Compound, Space group, Case, Method, Remark, Result, expt.
B2 ZrRu, Pm-3m, -, LDA, -, electronic density of states near the Fermi level (within about 0.2 eV) 0.312 states/eV per atom; average electron speed at the Fermi level 7.099 10⁵ m/s, -
tetragonal cuprous sulfide, -, [110] axis strained uniaxially by -0.5%, r²SCAN, doubtful, orientationally averaged effective hole mass (harmonic average) 1.012 m₀, unstrained Cu2S (phase not stated): hole mass 0.7 m_e (300 K)
rhombohedral ErTaO2S2, R-3m, -, GGA-PBEsol, -, ΔHf -2.0 eV per atom, -
TiMoSi, P-62m, on the lattice of TiCoSi, GGA-PBE, -, electronic density of states near the Fermi level (within about 0.2 eV) 0.877 states/eV per atom, -
rhombohedral LiCr3Fe2O8, R3m, -, PBE+U, -, total magnetic moment per atom 0.6 μB per atom, "Li0.5FeCr1.5O4 (alloy, spinel): saturation moment per atom 0.0786 μB"
trigonal Ba2SrZr2SnO9, P3m1, -2% (0001) biaxial strain, GGA-PBE, -, electron band mass 0.77 m₀, -
Cd2SSe, R3m, "+1.5% biaxial strain in the (0001) plane, other dimensions held", PBE+D3, -, orientationally averaged effective hole mass (harmonic average) 0.200 m₀; E_strain 4.486 meV per atom; average in-plane stress (σxx + σyy)/2 (tensile > 0) 1.698 GPa, -
GaAlAs2, P3m1, -, LDA, -, calculated lowest direct band-gap energy E_dir 0.748 eV, -